First-principles data

| Crystal | System | Functional | Remark | Transition level above valence band of amorphous La2O3 (+1/0) [eV] | Transition level above valence band of amorphous La2O3 (0/-1) [eV] |
|---|---|---|---|---|---|
| O vacancy with added Cl near the amorphous La2O3/amorphous SiO2 interface | 1.8 Å into the a-La2O3 from interface 1 | HISS | one site in one model; the glass itself may hold the carrier; includes a wider rearrangement of the stack; the same calculation in HSE06 missed its lab check | 5.06 | 5.06 |